Computed values

When TiNi3 [P21/m] is calculated with r2SCAN, the shortest distance from Ni to another atom is 2.466 Å.